First-principles data

| Crystal | Symmetry | Case | Functional | Remark | Result |
|---|---|---|---|---|---|
| WSSe | Pnma | neutral W vacancy, 24-atom cell, from the pure elements | SCAN | doubtful: it includes the strain energy of another functional's geometry | formation energy 5.02 eV |
| Ag5Al | P4/mmm | neutral Al antisite on the Ag site (site 3 of 3), supercell of 24 atoms, under silver-rich conditions | SG4 | - | formation energy -0.14 eV |
| Sr2PtIn6 | P-3m1 | (10-10) surface, 5.7 Å film | DFT (PBEsol) | - | calculated band-gap energy 0.00 eV |
| TiMo2 | P-3m1 | (10-11) surface, 8.9 Å thick | HSE03 | doubtful: it includes the strain energy of another functional's geometry | surface formation energy 2.81 J m⁻² |